{"formula": "SiSn", "sg": "P63mc", "xc": "PBE", "total energy with respect to the P-3m1 structure [meV atom⁻¹]": -90.75}
{"formula": "sodium nickel oxide (Na2NiO2)", "sg": "Cmc21", "xc": "PBE+U", "remark": "doubtful: it includes the strain energy of another functional's geometry", "total energy with respect to the P-3m1 structure [meV atom⁻¹]": -175.0}
{"formula": "BiTe", "sg": "F-43m", "xc": "PBE", "remark": "doubtful: it includes the strain energy of another functional's geometry", "total energy with respect to the P-3m1 structure [meV atom⁻¹]": 366.9}
{"formula": "SbTe", "sg": "P63/mmc", "xc": "AM05", "remark": "doubtful: it includes the strain energy of another functional's geometry", "total energy with respect to the P-3m1 structure [meV atom⁻¹]": 313.0}